formula; space group; case; method; remark; result
IrAl; Pm-3m; Fe migration by the vacancy mechanism, on Ir's site, paired with a vacancy of Ir; optB86b-vdW on r²SCAN geometries; -; magnetic moment of Fe at the transition state 0 μB
CH₃ adsorbed on a (111) iridium surface already carrying 3.1 acetylacetonate groups per square nanometer; -; 1.61 nm² cell, acac: acetylacetonate; optB88-vdW//rev-vdW-DF2; "the same calculation in rev-vdW-DF2 missed its lab check on clean surfaces; the layer rearranges into a higher form than its reference, and a lower one may exist; the layer has a lower arrangement that the search missed; the search may have missed a lower arrangement of the layer"; adsorption energy E_ads (negative = bound) -1.67 eV
Se-doped AlAs (F-43m, 6.8×10²⁰ cm⁻³, 3.12% of As sites substituted); -; host at its undoped r2SCAN lattice constants, with an ordered array of neutral impurities; r2SCAN; not checked against measurements; "mean Δa/a0 (free cell) -0.039 %; relative change in lattice parameter per unit dopant concentration -0.57 Å3; computed bandgap shift caused solely by the dopants' lattice strain -0.002 eV"
gallium(III) antimonide; F-43m; under [110] uniaxial tensile stress; r2SCAN; -; frequency of the softest non-translational phonon mode in a small supercell under 17.5% tensile strain (negative values denote imaginary modes) 1.46 THz
MgZnO2; Pmc21; Er on Mg's site, an ordered alloy; HSE06; "a further charge may be stable; this method missed its lab check"; "most positive stable charge 1 e; lowest stable charge state 0.00 e"
strontium-doped wurtzite Zn₀.₆₇Mg₀.₃₃O (16.7% of cation sites); -; zero external stress, single Zn₂₄Mg₁₆Sr₈O₄₈ SQS cell, concerted ferroelectric switching via layered hexagonal geometry; r2SCAN; not checked against measurements; "ΔEsw (switching barrier) 72.3 meV per formula unit; relative energy of the reversed state (initial state = 0, dopants not redistributed) -5.5 meV per formula unit; switched charge density along c divided by two (Ps) 71.2 μC cm⁻²"
free-standing β-Ga₂O₃ (010) slab (C2/m phase) with 7 cation layers; -; indices based on a 12.2 × 3.0 × 5.8 Å unit cell, bare surfaces; r²SCAN+rVV10; this method missed its lab check; "percentage change from bulk in the separation of cation layers 1 and 2 (labelled from the surface inwards, mean of upper and lower faces) 14.0 %; percentage change from bulk in the separation of cation layers 2 and 3 (labelled from the surface inwards, mean of upper and lower faces) -2.4 %; percentage change from bulk in the separation of cation layers 3 and 4 (labelled from the surface inwards, mean of upper and lower faces) 1.0 %"
hafnium(IV) carbide; Fm-3m; vacancy-mediated migration of platinum, substituting for Hf, as a complex with a vacant Hf site; optB86b-vdW on r²SCAN geometries; "not checked against measurements; an upper bound; activation energies built on it missed their lab check"; "Em (3D) 5.73 eV; E_saddle,max (solute hops) − E_min (solute–vacancy pair) 4.12 eV"
reaction Ti(N(CH3)2)3(Cp)* → Ti(N(CH3)2)2(Cp)* + N(CH3)2* on Si-terminated C54-TiSi2(111) precovered with 13.2 H per nm²; -; slab area 1.82 × 10⁻¹⁴ cm² per cell; rev-vdW-DF2; "the surface itself rearranges; counts from the reactant's rearranged layer; the top may be too high, as its layer is in a higher form than the reactant's; the search may have missed a lower arrangement of the layer; may include a further rebuilding of the surface"; "breaking Ti-N bond distance at the TS 3.51 Å; imaginary frequency of the transition state (magnitude, rigid slab) 50 cm⁻¹; q_ads(TS), net Bader charge -0.34 e; ZPVE correction to the forward barrier height 0.03 eV"
In-Ga-Zn oxide (amorphous, 2:3:1 metal atomic ratio); -; Ga atom (bonded to 5 O at 1.85 to 2.12 Å), quenched structure 8, no defects; r2SCAN; "such values missed their lab check; a learned potential made the glass"; "⁷¹Ga C_Q -14.8 MHz; quadrupolar asymmetry 0.59"
Sc-Mo co-doped m-ZrO₂ (P21/c), 12.5 cat% Sc and 6.25 cat% Mo; -; cell and ions relaxed to zero stress, single Zr₂₆Sc₄Mo₂O₆₄ SQS cell; r2SCAN; not checked against measurements; average high-frequency dielectric constant ε∞ 5.05
H2O adsorbed on Al-terminated Ni2Al3(10-11); -; -; detailed balance with unit sticking on rev-vdW-DF2; this method missed its lab check on binding energies; "common logarithm of the desorption rate coefficient k_des in s⁻¹ at 200 °C 7.9; common logarithm of the desorption rate coefficient k_des in s⁻¹ at 300 °C 9.1; common logarithm of the desorption rate coefficient k_des in s⁻¹ at 400 °C 9.9"
the reaction Rh(hfac)(CO)2* → Rh(CF3C(O)CC(CF3)O)(CO)2* + H* on Rh(111) precovered with 5.7 CO per nm²; -; 1.57 nm² cell, hfac: hexafluoroacetylacetonate; harmonic transition-state theory on r²SCAN+rVV10//rev-vdW-DF2; "the same calculation in rev-vdW-DF2 missed its lab check on clean surfaces' barriers; the barrier may be too high, as the path starts above the reactants' lowest state; the slab's lower magnetic state isn't used; may be too fast, as any rise to the separated fragments isn't counted"; "log10 of the forward rate coefficient in s⁻¹ at 200 °C -0.8; log10 of the forward rate coefficient in s⁻¹ at 300 °C 1.7; log10 of the forward rate coefficient in s⁻¹ at 400 °C 3.5; log10 of the probability of reaction per impinging gas molecule at 300 °C, provided the layer does not block it 0.0"
activated complex through which N₂H₄ oxidatively adds to Pt(CH₂CHCH₂)₂ in the gas phase to yield Pt(CH₂CHCH₂)₂(NH₂)₂; -; singlet-state reaction; ωB97X-D3(BJ); spin-contaminated; "absolute value of the imaginary frequency 729 cm⁻¹; net charge of the first reactant fragment from Hirshfeld population analysis 0.00 e; absolute net spin density on the first-reactant fragment 0.34"
In-Ga-Zn oxide (amorphous, 1:3:6 metal atomic ratio); -; "O atom (bonded to 1 Ga and 2 Zn; to 1 Ga and 3 Zn without the defect; 3.41 Å from the defect) at interstitial H (charge +1; as a hydroxyl; nearest metals Zn at 2.4 Å, Zn at 2.4 Å, Zn at 2.6 Å, Ga at 2.8 Å and Zn at 2.8 Å)"; r2SCAN; "not checked against measurements; a learned potential made the glass; includes a lasting rearrangement of the glass; without the cell's charged background, about 0.2 eV higher per unit of positive charge; with the core hole its sign may differ"; "initial-state oxygen 1s core-electron binding energy minus its mean value in the film without defects -0.30 eV; initial-state O 1s core-level binding energy shift relative to the same atom in the defect-free structure -0.70 eV"
β-Si₃N₄(0001) surface with 6.0 OH groups and 6.0 NH groups per nm²; -; etch step (*N)2(*NH)SiF + HF(g) + HF(g) → (*N)(*NH)SiF2 + *NH + HF(g) (HF breaking the Si-N back bond (to *N), with a second HF as the proton's relay), simulation box with 1.50 nm² in-plane area; HSE06-D3(BJ)//r²SCAN+rVV10 with a CCSD(T) cluster correction; "not checked against measurements; the surface is metastable, as it has a lower form"; co-adsorption energy of the two reactant molecules (negative if bound) -0.92 eV
gaseous Hf(NMe2)2(NEtMe); -; name: bis(dimethylamido)(ethylmethylamido)hafnium; G0W0@ωB97X-D3(BJ)//ωB97X-D3(BJ); not checked against measurements; "EB of occupied level 7 (numbered from the HOMO, degenerate levels grouped) 13.0 eV; EB of occupied level 8 (numbered from the HOMO, degenerate levels grouped) 13.8 eV; EB of occupied level 9 (numbered from the HOMO, degenerate levels grouped) 13.8 eV; EB of occupied level 10 (numbered from the HOMO, degenerate levels grouped) 14.7 eV; EB of occupied level 11 (numbered from the HOMO, degenerate levels grouped) 15.0 eV; EB of occupied level 12 (numbered from the HOMO, degenerate levels grouped) 15.3 eV"
adsorbate-free InP(110); -; "etch step *In + *PH2 + HBr(g) → *In-Br + PH3(g) (HBr turning PH2 into PH3; once the site has reacted with 2 HBr), periodic surface cell, 1.47 nm² in area"; r²SCAN+rVV10; "not checked against measurements; other bonds change too; the reference surface relaxed to a lower form"; most favorable ΔEr among the sites examined, with reactants and products both at infinite separation -0.95 eV
amorphous In-Zn-O with In:Zn = 1:3; -; "O atom (bonded to 4 Zn; 3.76 Å from the defect) at an O vacancy holding one H (charge -1; as H on metal; the missing O was bonded to 1 In and 3 Zn; nearest metals In at 1.7 Å, Zn at 1.9 Å, Zn at 2.0 Å, Zn at 2.2 Å and Zn at 3.1 Å)"; r2SCAN; "not checked against measurements; a learned potential made the glass; it may ionize in a larger cell; metals trap two of the electrons, and in HSE06 such forms are almost never as stable as charge +1; without the cell's charged background, about 0.2 eV higher per unit of positive charge; with the core hole its sign may differ"; "initial-state oxygen 1s core-electron binding energy minus its mean value in the film without defects -0.04 eV; initial-state O 1s core-level binding energy shift relative to the same atom in the defect-free structure -0.03 eV"
amorphous In-Ga-O with In:Ga = 1:5; -; "In atom (bonded to 5 O; 3.90 Å from the defect) at interstitial H (charge -1; as a hydroxyl; nearest metals Ga at 2.3 Å, Ga at 2.5 Å, Ga at 2.6 Å, Ga at 2.7 Å and Ga at 2.9 Å)"; r2SCAN; "such values missed their lab check, which had only other elements; a learned potential made the glass; metals trap two of the electrons, and in HSE06 such forms are almost never as stable as charge +1; includes a lasting rearrangement of the glass"; "¹¹⁵In C_Q -253 MHz; quadrupolar asymmetry 0.53"
reaction Cu(C2H5)* + H* → Cu* + C2H6* on Al/Cu-terminated η2-CuAl(001) (axes b < c < a); -; -; optB88-vdW//rev-vdW-DF2; "the same calculation in rev-vdW-DF2 missed its lab check; a lower minimum lies just before the saddle"; transition-state energy relative to the separately adsorbed reactants 1.16 eV
hydroxyl-terminated monoclinic HfO₂ (-111) (terminal OH: 2.3 nm⁻², bridging OH: 2.3 nm⁻², H₂O: 2.3 nm⁻²); -; "surface Hf atom (bonded to 6 O, and to N of the adsorbate; 1.9 Å below the adsorbate-free surface's top heavy atom) beside the adsorbed product of the step O-H* + SiH(NMe2)3 → O-SiH(NMe2)2* + HNMe2, adsorbate coverage of 0.76 per nm²"; HSE06 ΔSCF on r²SCAN+rVV10 geometries; "its lab check passed, but had no case like this; the product may have lower forms; less sure for a transition metal in a compound"; Hf 4f7/2 CLS relative to the substrate component 0.22 eV
zirconium(IV) silicate; I4₁/amd; Hᵢ, charge 0, spin 1/2, about C1 symmetry, nucleus: O with 1 Si at 1.61 Å and 2 Zr at 2.21 to 2.22 Å, 2.22 Å from the atom with the most spin; PBEsol on HSE06 geometries; "this charge is never the stable one; the sign means little, as η is near 1"; quadrupolar coupling constant χ of oxygen-17 -2.39 MHz
(111) surface of germanium with one F atop every top-layer Ge atom; -; "etch step (*Ge)GeF3 + F(g) → *Ge• + GeF4(g) (F• breaking the last Ge-Ge back bond; once the site has reacted with 2 F2), periodic surface cell, 1.25 nm² in area"; RPBE//r²SCAN+rVV10; "not checked against measurements; an adsorbed atom starts beneath the surface; its electronic state is in doubt"; "energy of the adsorbed product state with respect to the separated reactants -3.76 eV; energy of the desorbed gaseous product relative to its adsorbed state -0.33 eV"
pristine Cu(111); -; band of the antisymmetric Cu-O stretch of O bonded to three Cu (2 modes per cell) at the reacting site after the step RuO4 → RuO3* + O*, computational cell 0.9 nm² in area; PBEsol; the product may have lower forms; avg. bond length (stretching bonds) 1.868 Å
zirconium disilicide; Cmcm; freestanding 0.55-nm-thick (001)-oriented thin film, thickness of 3 atomic planes; RPBE on rescaled r²SCAN geometries; not checked against measurements; "E − E_bulk per atom at 0 K 0.567 eV per atom; energy relative to bulk, normalised to the nominal surface area (T = 0 K) 1.47 J m⁻²"
α-SnO; P4/nmm; N on O's site next to interstitial H, charge 0, atom: N with 1 H at 1.03 Å, 3 Sn at 2.18 to 2.19 Å and 2 O at 2.70 Å, part of the defect; r²SCAN ΔSCF; such values missed their lab check; "N 1s BE shift referenced to the nitrogen-on-oxygen defect with charge -1 1.13 eV; N 1s initial-state CLS vs. N_O (q = -1) 0.73 eV; core-hole screening contribution to the N 1s binding-energy shift with respect to substitutional N_O with charge -1 0.40 eV"
a-SiO₂ (4.1 OH/nm²); -; band of the symmetric C-H stretch of CH3 bonded to C (2 modes per cell) at the reacting site after the step O-H* + SiMe3(NEt2) → O-SiMe2(NEt2)* + CH4, computational cell 1.5 nm² in area; r²SCAN+rVV10; "not checked against measurements; one small patch, and a learned potential made the glass; the product may have lower forms"; integrated IR absorption intensity per cell, polarised along the surface normal 11 km/mol
rutile tin(IV) oxide; -; Al(Sn)–Al(Sn) pair, charge -1, spin 1/2, about Cs symmetry, nucleus: Al with 6 O at 1.89 to 2.11 Å, part of the defect, 2.11 Å from the atom with the most spin; r²SCAN on HSE06 geometries; the isotropic part lacks core polarization; "²⁷Al isotropic hyperfine coupling constant -13.8 MHz; ²⁷Al dipolar hyperfine coupling b (A∥ = a_iso + 2b) 0.66 MHz"
uncoated ZrN(100) substrate; -; ordered monolayer of the amine C6H7N (R-NH2 → RNH2*, R = phenyl); r²SCAN+rVV10 on rev-vdW-DF2 geometries; "not checked against measurements; a small difference, which magnifies errors"; "ΔE per added molecule (3.18 → 3.82 molecules/nm², ΔE < 0 favorable) -1.2 eV; ΔE per added molecule (3.82 → 4.77 molecules/nm², ΔE < 0 favorable) -0.4 eV"
unsupported 4-cation-layer (010) slab cleaved from ferroelectric o-Hf₀.₅Zr₀.₅O₂ (Pca21); -; bare faces, alternately stacked Hf and Zr planes, polar direction parallel to c; one-shot HSE06 on r²SCAN+rVV10 orbitals and geometries; "not checked against measurements; it may have no barrier to the lower form; only metastable"; "γ_surf (mean of both faces) 1.81 J m⁻²; E_rel (reference: bulk monoclinic P21/c) 818.1 meV per cation"
amorphous GeSe; -; one H2O molecule, at one cell's lowest site, centred 2.92 Å from the nearest atom of the undisturbed glass, closest contact H to Se 2.56 Å; r²SCAN on r²SCAN+rVV10 geometries; "not checked against measurements; a learned potential made the glass"; insertion energy (from the gas phase, negative when bound) -0.33 eV